- alpha-Al2O3, C_O-Ge_Al associate, charge 0, spin 1/2, about C1 symmetry, nucleus: O with 4 Al at 1.86 to 1.99 Å, 2.74 Å from the atom with the most spin, mean of 2 alike: r2SCAN on HSE06 geometries (remark: in a test radical the isotropic part was over 25% off the all-electron value) isotropic ¹⁷O hyperfine coupling a -28.4 MHz, axial ¹⁷O hyperfine coupling b (A∥ = a + 2b) -6.49 MHz